DFT results

(001)-oriented polar orthorhombic ZrO2 (space group Pca2_1) between short-circuited (110)-oriented tungsten electrodes, 8 cation planes thick, bcc W strained to fit the film, abrupt single-domain model, polarization counted from cubic fluorite, with 1 O added for each outermost cation at its top interface, polarized toward the top interface, planes counted from the interface that the polarization points away from; r²SCAN+rVV10 (remark: not checked against measurements); mean cation Bader charge in cation plane 1: 2.45 e; mean cation Bader charge in cation plane 2: 2.68 e; mean cation Bader charge in cation plane 3: 2.68 e; mean cation Bader charge in cation plane 4: 2.68 e; mean cation Bader charge in cation plane 5: 2.68 e; mean cation Bader charge in cation plane 6: 2.68 e
hydroxylated α-Al2O3(0001), with 15.3 bridging OH per nm², band of the O-H stretch of OH bonded to two Al (the higher in wavenumber of 2 such; 3 modes per cell) at the reacting site before the step Ru(dmbd)(CO)3 → Ru(dmbd)(CO)2* + CO (dmbd = 2,3-dimethylbutadiene), 1.4 nm² cell; rev-vdW-DF2; mean length of the stretching bonds: 0.968 Å
OH-terminated amorphous HfO2 (6.7 OH nm⁻²), Si atom (bonded to 4 Br, and to 2 O of the surface) of intact adsorbed SiBr4, coverage 0.84 × 10¹⁴ cm⁻²; PBEsol ΔSCF on r²SCAN+rVV10 geometries (remark: not checked against measurements; one small patch, and a learned potential made the glass; at best metastable, as a reacted form is lower); core-level Si 2p3/2 binding-energy shift (relative to Si bonded to 4 Br in gaseous SiBr4): -2.26 eV
c-boron nitride, Cr substituting for B (Cr_{B}), charge -2, spin 5/2, about Td symmetry, nucleus: N with 4 B at 1.56 to 1.57 Å, 4.69 Å from the atom with the most spin, mean of 4 alike; PBEsol on HSE06 geometries; isotropic ¹⁴N hyperfine coupling a: 1.13 MHz; axial ¹⁴N hyperfine coupling b (A∥ = a + 2b): 0.04 MHz; quadrupole coupling eQVzz/h of ¹⁴N: 0.05 MHz; net spin on the atom (in its Voronoi cell): 0.003 electrons
nickel monosilicide (space group Pnma, No. 62), Cd diffusion by exchange with a vacancy, Si-site species + V_Si pair, cell setting b < a < c, chemical-potential range cut off by elemental precipitation or spontaneous vacancies, stability against other compounds not imposed; r2SCAN (remark: this method missed its lab check; an upper bound; diffusion in real samples may be far faster); activation energy of diffusion with equilibrium vacancies (Ni-rich): 2.14 eV; activation energy of diffusion with equilibrium vacancies (Si-rich): 3.09 eV
a-GaZnO (Ga:Zn = 2:1), Ga atom (bonded to 5 O; 3.73 Å from the defect) at interstitial H (charge -1; as H on metal; nearest metals Ga at 1.6 Å, Ga at 2.5 Å, Zn at 2.6 Å, Ga at 2.9 Å and Ga at 3.1 Å); HSE06 on r²SCAN geometries (remark: such values missed their lab check; a learned potential made the glass; usually not the lowest form at this charge); quadrupole coupling C_Q of ⁷¹Ga: -16.3 MHz
amorphous multicomponent oxide with In, Ga and Zn cations in a mole ratio of 3:1:1, O atom (bonded to 2 In, 1 Ga and 1 Zn; 3.81 Å from the defect) at interstitial H (charge -1; as a hydroxyl; nearest metals Ga at 2.4 Å, In at 2.5 Å, In at 2.6 Å, Ga at 2.9 Å and In at 3.1 Å); HSE06 on r²SCAN geometries (remark: such values missed their lab check; a learned potential made the glass; it may ionize in a larger cell; metals trap two of the electrons, and in HSE06 such forms are almost never as stable as charge +1; includes a lasting rearrangement of the glass); quadrupole coupling C_Q of ¹⁷O: -2.25 MHz
otherwise H-covered Si(111), band of the antisymmetric Si-H stretch of SiH2 bonded to two Si (one mode per cell) at the reacting site after the step Si2H6(g) → Si2H5* + H* (at two neighbouring top atoms (bare Si and bare Si)), 1.2 nm² cell; r²SCAN+rVV10 (remark: the product may have lower forms); harmonic wavenumber: 2183 cm-1; anharmonic wavenumber (Morse estimate): 2106 cm-1; harmonic wavenumber with D in place of H: 1576 cm-1
gas-phase ligand exchange Ti(CH3)2Cp2 + AlCl3 → Ti(CH3)Cp2Cl + Al(CH3)Cl2; transition-state theory with Eckart tunneling on r²SCAN-D4//ωB97X-D3(BJ) (remark: not checked against measurements; overstated, as the saddle lies below the reactants); log10 of the rate constant in cm³ molecule⁻¹ s⁻¹ (100 °C, high-pressure limit): -9.6; log10 of the rate constant in cm³ molecule⁻¹ s⁻¹ (200 °C, high-pressure limit): -9.8; log10 of the rate constant in cm³ molecule⁻¹ s⁻¹ (300 °C, high-pressure limit): -10.7; log10 of the rate constant in cm³ molecule⁻¹ s⁻¹ (400 °C, high-pressure limit): -11.4
SiH2I adsorbed on Si-terminated C54-TiSi2(111) precovered with 3.7 N(CH3)2 per nm², 1.36 nm² cell; r²SCAN+rVV10//rev-vdW-DF2 (remark: the same calculation in rev-vdW-DF2 missed its lab check on clean surfaces); formation energy (against SiH4(g), HI(g) and H2(g)): -1.09 eV; change in adsorption energy from the clean surface (positive if weaker): 0.38 eV
amorphous SiO2 with a surface F coverage of 4.1 nm⁻², etch step (*O)2SiF2 + FNO(g) → (*O)SiF3 + *ONO (FNO breaking the Si-O back bond; once the site has reacted with 1 HF), attack on the 1.60 Å bond of the Si with pre-reaction bonds to F (1.56, 1.57 Å) and O (1.60, 1.60 Å), in a cell of 1.45 nm²; RPBE//r²SCAN+rVV10 (remark: r2SCAN+rVV10 missed its lab check on barriers; a lower path may exist; one patch of a glass that a learned potential made; one site of one small amorphous model; the surface is metastable, as it has a lower form); activation barrier (from the adsorbed state): 0.61 eV; transition-state energy (relative to the separated reactants): 0.81 eV; reverse barrier: 0.15 eV; overall barrier (largest rise from any state to a later one): 0.81 eV
H2O on acac-precovered Ir(211) (1.6 acac/nm²), 1.82 nm² cell, acac: acetylacetonate; RPBE//rev-vdW-DF2 (remark: the same calculation in rev-vdW-DF2 missed its lab check on clean surfaces; the layer rearranges into a lower form than its reference; the search may have missed a lower arrangement of the layer); adsorption energy (negative if bound): -0.33 eV